Simulation summary

Q: What does HSE06 give for a sheet of Ge3H (with F for the outermost H)?
A: The calculated energy band gap is 0.94 eV.

Task: estimate the PBE result for the (1 0 0) surface of ordered Sn$_{0.5}$Ge$_{1.5}$Pb (I-4m2) (slab thickness = 9.0 Å).
Answer: calculated energy band gap 0.00 eV

Q: What does HSE06 give for the (0 1 0) surface of SnSi$_2$Ge$_3$ (Imm2) (18.2 Å layer with hydrogen surface passivation)?
A: The calculated energy band gap is 1.07 eV.

Task: estimate the PBE result for the (0 1 0) surface of PtPdGe$_2$ (Pmn2$_1$) (slab thickness = 5.7 Å).
Answer: calculated energy band gap 0.00 eV

Q: What does HSE06@PBE give for a nanosheet of ZrSnN$_2$Cl$_2$ (C2/m) (2 layers thick)?
A: The calculated energy band gap is 2.58 eV.

Task: estimate the HSE06@PBE result for ZnSiN2 (P3m1).
Answer: calculated energy band gap 2.05 eV

Task: estimate the PBEsol result for the (11-20) surface of α-lithium metaaluminate (slab thickness = 7.1 Å).
Answer: calculated energy band gap 3.26 eV

Task: estimate the PBE0@PBE result for Mg$_3$SSe$_2$ (P3m1).
Answer: calculated energy band gap 4.34 eV